At the r2SCAN+rVV10 level, a film of cubic Laves phase ZrW$_2$(111) on loellingite FeAs$_2$(001) (remark: this method failed a lab check: work of separation) shows an ideal work of separation (W$_{sep}$) of 4.15 J m-2.